At the WC level, H2La2SSe (space group P-3m1, #164) shows an electron band mass of 0.41 m_0.
According to r2SCAN, TaMoIr2 (space group I-4m2) (on the lattice of TaFeIr2) has a density of states N(E) averaged over approximately EF ± 0.2 eV of 0.767 states/eV per atom and an avg. Fermi velocity vF of 4.290 10⁵ m/s.
At the PBEsol level, AlKS4Zn2 (space group I-42m, #121) shows a volume per atom of 21.8 Å^3/atom.
At the optB86b-vdW level, Al6BSb7 (space group R3m, #160) shows a density of states N(E) averaged over approximately EF ± 0.4 eV of 0.062 states/eV per atom.
According to HSE06, Al3Co2Cu (space group Cmmm, #65) has a softest optical mode frequency at q = 0 (negative if unstable) of 92.70 cm⁻¹.
According to r2SCAN, ordered In0.4Ga0.2Al0.4N (space group Imm2, #44) has a calculated minimum direct energy gap of 1.536 eV.
At the PBEsol level, HfV4 (space group C2/m, #12) shows a volume per atom of 14.6 Å^3/atom.
According to PBEsol+DMFT, NiSbO2 (space group C2221) (+1% uniaxial strain along [100]) has a largest persistent d-electron local moment in the paramagnet of 0.920 μB and a largest unscreened (instantaneous) d-shell local moment of 1.047 μB.
At the HSE06 level, BaGeIr (space group P4/nmm, #129) (-1.5% biaxial strain in the (001) plane) (remark: without LO-TO splitting) shows a maximum zone-center phonon frequency (no LO-TO splitting) of 253 cm⁻¹.
According to PBEsol, ordered W2CSi0.5Ge0.5 (space group P-6m2, #187) has an elastic stiffness constant C33 of 355.0 GPa, an elastic stiffness constant C44 of 108.5 GPa, a Poisson's ratio (Hill) of 0.355, a vL (polycrystal) of 5.146 km s⁻¹, a transverse wave speed cT in a polycrystalline solid of 2.437 km s⁻¹ and a Debye temperature from elastic constants of 347.9 K.
At the PET-MAD-S 1.6 (machine-learned potential) level, omega-titanium (+2.4% uniaxial strain along [1-100]) shows a softest optical mode frequency at q = 0 (negative if unstable) of 147.1 cm⁻¹.
At the r2SCAN level, Ga5N4As (space group Imm2) shows a density of states N(E) averaged over approximately EF ± 0.2 eV of 0.048 states/eV per atom.
At the r2SCAN level, NbO5V (space group P4/nmm, #129) shows a formation enthalpy of -2.71 eV atom⁻¹.
At the rMS-RPBEl level, Mg2Ge3 (space group Pnnm) shows a volume per atom of 21.1 Å^3/atom.
At the PBEsol level, Ca2Sc2Si2O (space group I4/mmm) shows an elastic stiffness constant C44 of 40.96 GPa, a Poisson's ratio (Hill) of 0.213, a vL (polycrystal) of 7.115 km s⁻¹, a transverse wave speed cT in a polycrystalline solid of 4.298 km s⁻¹ and a Debye temperature from elastic constants of 521.6 K.
According to PBEsol, gallium(II) sulfide (GaS) (space group Pnnm, #58) (+1% uniaxial strain along [100]) has a softest optical mode frequency at q = 0 (negative if unstable) of 62.52 cm⁻¹, a ⟨ε∞⟩ of 7.333 and an isotropically averaged refractive index n(λ → ∞) of 2.708. In experiments on unstrained GaS (P63/mmc), the refractive index is 2.715 (at 633 nm). In experiments on unstrained GaS (hexagonal, P63/mmc), the electronic permittivity is 6.7 (in the basal plane).
At the HSE06 level, TiSnO4 (space group I41/amd) shows a softest optical mode frequency at q = 0 (negative if unstable) of -135.7 cm⁻¹.
At the HSE06 level, MoNW (space group P4/nmm, #129) shows a density of states N(E) averaged over approximately EF ± 0.2 eV of 0.302 states/eV per atom.
According to SevenNet-0+D3(BJ) (machine-learned potential), CaHfO7Si2 (space group C2, #5) has a modulus of rigidity (Hill average) of 60.44 GPa, a Hill-averaged Young's modulus of 158.0 GPa, a Poisson's ratio (Hill) of 0.307, a vL (polycrystal) of 6.785 km s⁻¹, a transverse wave speed cT in a polycrystalline solid of 3.580 km s⁻¹ and a Debye temperature from elastic constants of 515.1 K.
At the r2SCAN+SOC level, AgCdGaSSe2 (space group P1, #1) (remark: doubtful) shows a directional harmonic mean hole mass ⟨1/mh*⟩⁻¹ of 0.928 m_0.
At the AM05 level, ordered MnS0.25Te0.75 (space group R3m, #160) (remark: not the ground state) shows a magnetic moment per atom of 2.48 μB per atom.
According to PBEsol, LiRh2Zr (space group P4/mmm, #123) (+2.4% shear strain between [110] and [001]) has a softest optical mode frequency at q = 0 (negative if unstable) of 121.6 cm⁻¹.
At the LDA level, CaHgCl2 (space group R-3m) (remark: doubtful: it relaxed to a cell whose proportions differ from the given one's by over 8%) shows a compression modulus of 18 GPa.
According to WC, L12 Co3Ti (space group Pm-3m, #221) (+2.4% biaxial strain in the (110) plane) has a density of states N(E) averaged over approximately EF ± 0.2 eV of 1.181 states/eV per atom, an avg. Fermi velocity vF of 2.304 10⁵ m/s, a spin polarization around the Fermi energy of -73.47 % and a largest single-site spin moment (m_max) of 1.135 μB.
At the PBEsol level, Al3As6PSb4 (space group R3m, #160) (remark: doubtful: it relaxed to a cell whose proportions differ from the given one's by over 8%) shows a formation enthalpy of 0.01 eV atom⁻¹.
At the r2SCAN+D4 level, Cl4I2Rb2Se (space group I4/m, #87) (remark: without LO-TO splitting) shows a maximum zone-center phonon frequency (no LO-TO splitting) of 262 cm⁻¹.
At the GAM level, Mg3S2SeTe3Zn3 (space group Cm, #8) (+1% uniaxial strain along [010]) shows a volume per atom of 28.2 Å^3/atom.
According to PBEsol, ordered Cd0.8Zn0.2S0.2Te0.8 (space group R3m, #160) has a compression modulus of 45 GPa.
According to PBEsol, ordered MgNi2As0.5P1.5 (space group Amm2, #38) (+3.6% shear strain between [100] and [001]) has a softest optical mode frequency at q = 0 (negative if unstable) of 72.51 cm⁻¹.
At the HSE06 level, Cu2NiSn (space group P4/mmm) shows a calculated band gap of 0.00 eV.
At the optB86b-vdW level, GeLuS (space group P4/nmm, #129) shows a density of states N(E) averaged over approximately EF ± 0.4 eV of 0.313 states/eV per atom.
According to HSE06, CPV2 MAX phase (space group P6_3/mmc, #194) has a formation enthalpy of -0.85 eV atom⁻¹.